Simulation summary

* rhombohedral CdMg3O4 (R-3m, No. 166): PBEsol+U (remark: doubtful) hole mass (harmonic mean over directions) 0.950 m_e
* monoclinic Ca2WO5 (C2, No. 5): TASK (remark: doubtful) hole mass (harmonic mean over directions) 2.605 m_e
* rhombohedral Mg2HgZn2S5 (R3m, No. 160): DFT-PBEsol hole mass (harmonic mean over directions) 0.446 m_e, shear modulus (Hill average) 21.35 GPa, Young's modulus (Hill average) 57.69 GPa, elastic constant C11 97.74 GPa, elastic constant C12 46.86 GPa
* monoclinic CaAgI2Br (C2, No. 5): r2SCAN+D3(BJ) hole mass (harmonic mean over directions) 1.145 m_e
* BeLiVO4 (I-4): DFT-PBEsol (remark: doubtful) hole mass (harmonic mean over directions) 5.708 m_e
* monoclinic AlGa2P2Sb (Cm, No. 8): TASK (remark: doubtful) hole mass (harmonic mean over directions) 0.292 m_e
* monoclinic Y5LuN6 (C2/m, No. 12): DFT-r2SCAN hole mass (harmonic mean over directions) 0.380 m_e
* H4SnNI3 (R3): rVV10 hole mass (harmonic mean over directions) 0.493 m_e
* orthorhombic Al5AsSb4 (Imm2, No. 44): DFT-PBEsol hole mass (harmonic mean over directions) 0.307 m_e, shear modulus (Hill average) 30.61 GPa, Young's modulus (Hill average) 77.79 GPa, Poisson's ratio (Hill average) 0.271, Vickers hardness (empirical estimate) 4.622 GPa
* orthorhombic CsKPdI4 (Pmmm, No. 47): HISS hole mass (harmonic mean over directions) 0.862 m_e, shear modulus (Hill average) 4.37 GPa, Young's modulus (Hill average) 11.15 GPa, highest zone-centre vibration of the computed cell 213.0 cm⁻¹, Poisson's ratio (Hill average) 0.276, longitudinal speed of sound in a polycrystal 1.897 km/s
* tetragonal Cs2AlCl5 (I4mm, No. 107): AM05 (remark: doubtful) hole mass (harmonic mean over directions) 3.417 m_e
* triclinic CsB3S5 (P1, No. 1): mBEEF (remark: doubtful) hole mass (harmonic mean over directions) 2.557 m_e
* monoclinic AgPCO (P2_1/m, No. 11): r2SCAN+D3(BJ) hole mass (harmonic mean over directions) 0.551 m_e
* tetragonal Zn2SnS4 (I-4, No. 82): N12 hole mass (harmonic mean over directions) 0.506 m_e
* cubic KLiSeO4 (F-43m, No. 216): MN15-L (remark: doubtful) hole mass (harmonic mean over directions) 2.286 m_e
* trigonal Al3NP2 (P3m1, No. 156): TPSS hole mass (harmonic mean over directions) 0.373 m_e
* tetragonal YCuOTe (P4/nmm, No. 129): r2SCAN+D3(BJ)-ATM (remark: doubtful) hole mass (harmonic mean over directions) 0.467 m_e
* orthorhombic MgHgTe2 (Pmn2_1, No. 31): DFT-r2SCAN hole mass (harmonic mean over directions) 0.214 m_e
* orthorhombic K2AgF3 (Immm, No. 71): DFT-PBEsol hole mass (harmonic mean over directions) 2.143 m_e
* monoclinic Rb2NaLi3H6 (C2, No. 5): DFT-PBEsol hole mass (harmonic mean over directions) 0.582 m_e, shear modulus (Hill average) 11.05 GPa, Young's modulus (Hill average) 28.32 GPa, highest zone-centre vibration of the computed cell 1102 cm⁻¹, Poisson's ratio (Hill average) 0.282, longitudinal speed of sound in a polycrystal 4.095 km/s
* tetragonal Ga2BP3 (I-4m2, No. 119), on the lattice of Al2BP3: AM05 hole mass (harmonic mean over directions) 0.238 m_e
* tetragonal MgCd4S5 (I-4, No. 82): DFT-r2SCAN hole mass (harmonic mean over directions) 0.445 m_e
* Mg2Cd2ZnTe5 (I-4m2): DFT-PBEsol hole mass (harmonic mean over directions) 0.270 m_e, shear modulus (Hill average) 14.16 GPa, Young's modulus (Hill average) 38.04 GPa, elastic constant C11 63.82 GPa, elastic constant C12 23.06 GPa
* orthorhombic Cd2HgZnS4 (Pmm2, No. 25): PBEsol+D3(BJ) (remark: doubtful) hole mass (harmonic mean over directions) 0.273 m_e
* monoclinic Ga2Al2P3Sb (Cm, No. 8): DFT-r2SCAN hole mass (harmonic mean over directions) 0.250 m_e, highest zone-centre vibration of the computed cell 446.7 cm⁻¹
* triclinic NaAlP2Se3S3 (P1, No. 1): rVV10 hole mass (harmonic mean over directions) 1.095 m_e, shear modulus (Hill average) 15.14 GPa, Young's modulus (Hill average) 38.50 GPa, highest zone-centre vibration of the computed cell 506.1 cm⁻¹, energy of mixing from NaAlP2Se6 and NaAlP2S6 in the C2 structure 5.852 meV/atom, Poisson's ratio (Hill average) 0.272
* trigonal CdPbTeO6 (P312, No. 149): DFT-PBEsol (remark: doubtful) hole mass (harmonic mean over directions) 1.467 m_e
* monoclinic Ga2Hf2O7 (C2/m, No. 12): DFT-r2SCAN hole mass (harmonic mean over directions) 1.753 m_e
* monoclinic Sn3PbS2Se2 (C2/m, No. 12): AK13 (remark: doubtful) hole mass (harmonic mean over directions) 0.105 m_e
* Cs2ZnCl4 (I4/mmm): DFT-PBEsol hole mass (harmonic mean over directions) 1.061 m_e, shear modulus (Hill average) 8.13 GPa, Young's modulus (Hill average) 21.37 GPa, elastic constant C11 33.72 GPa, elastic constant C12 9.74 GPa
* trigonal AcScTeO6 (P312, No. 149): DFT (LDA) hole mass (harmonic mean over directions) 1.479 m_e
* trigonal Hf3S5Te (P31m, No. 157): r2SCAN+rVV10 hole mass (harmonic mean over directions) 0.395 m_e